cubic perovskite RbMgCl3 by PBEsol+D3 -> lowest ω_opt(Γ) (< 0 if imaginary) 82.29 cm-1
CrPd3 intermetallic in Pm-3m, cell parameters taken from CrRh3 by DFT (PBEsol) -> electronic density of states near the Fermi level (within about 0.2 eV) 1.123 states/eV per atom, average band velocity magnitude at EF 2.711 10⁵ m/s, spin polarization near the Fermi level 62.53 %, largest on-site spin moment 2.469 Bohr magnetons
magnesium copper indium sulfide MgCuInS3 in Cm by DFT (PBEsol) -> Voigt–Reuss–Hill shear modulus 22.44 GPa, VRH-averaged elastic modulus E 60.67 GPa, maximum zone-centre phonon frequency ω_max of the modelled cell 360.2 cm-1, Voigt-Reuss-Hill Poisson ratio ν_VRH 0.352, longitudinal wave speed cL in a polycrystal 5.036 km/s, polycrystalline transverse sound velocity 2.406 km/s
TeO2 in Fdd2, +1% [010] uniaxial strain by HSE06+BSE -> binding energy E_bind of the lowest momentum-direct exciton 0.572 eV, energy of the first bright exciton 4.575 eV, n at 589 nm including e–h interaction 2.328; vs expt.: unstrained TeO2 (phase not stated): refractive index = 2.26 (single crystal, at 630 nm, anomalous Bragg diffraction geometry)